## CuMgCa (100) (space group Pbcm), 5.7 Å film
HSEsol results
remark: doubtful: it includes the strain energy of another functional's geometry
surface energy: 0.69 J/m2

## Au4PtSc5 (110) (space group P4/mmm), 4.7 Å film
DFT-PBEsol results
surface energy: 1.27 J/m2

## ZnNaKO2 (110) (space group C2/c), 9.7 Å film
r²SCAN+D4 results
surface energy: 0.70 J/m2

## AlGa2Ca (001) (space group Pnma), 16.7 Å film
DFT (LDA) results
remark: doubtful: it includes the strain energy of another functional's geometry
surface energy: 0.98 J/m2

## LiYCu2P2 (space group P-3m1), (10-10) surface, 3.4 Å film
DFT-PBEsol results
surface energy: 1.72 J/m2

## Fr2Se3 (110) (space group Cmc2_1), 13.0 Å film
DFT-PBEsol results
surface energy: 0.14 J/m2

## Cu4Pd4Pt (001) (space group I4/mmm), 5.6 Å film
DFT-r2SCAN results
surface energy: 1.76 J/m2

## CuLaCaTe3 (010) (space group P2_1/m), 8.6 Å film
TM results
remark: doubtful: it includes the strain energy of another functional's geometry
surface energy: 0.65 J/m2

## Ta5Ru3 (space group P4/mmm), (110) surface, 6.7 Å film
DFT-r2SCAN results
surface energy: 2.59 J/m2

## La2Pd4P3 (space group I-4m2), (100) surface, 4.2 Å film
MACE-MPA-0 (machine-learned potential) results
surface energy: 1.20 J/m2

## Ni3Pd2Co2 (100) (space group Imm2), 6.4 Å film
DFT-PBEsol results
surface energy: 2.39 J/m2

## MnFe (space group P-6m2), (11-20) surface, 6.1 Å film
N12 results
remark: doubtful: it includes the strain energy of another functional's geometry
surface energy: 3.38 J/m2

## Ti5Te4 (101) (space group I4/m), 6.9 Å film
DFT (LDA) results
remark: doubtful: it includes the strain energy of another functional's geometry
surface energy: 1.33 J/m2

## Cu4Zr3Sc (110) (space group P4/mmm), 6.8 Å film
r²SCAN+SOC results
remark: doubtful: it includes the strain energy of another functional's geometry
surface energy: 1.62 J/m2

## AlGaNAs (100) (space group Pmn2_1), 6.9 Å film
PET-MAD-S 1.6 (machine-learned potential) results
surface energy: 0.73 J/m2

## Ga3Sr2 (100) (space group Fdd2), 13.0 Å film
SG4 results
remark: doubtful: it includes the strain energy of another functional's geometry
surface energy: 0.78 J/m2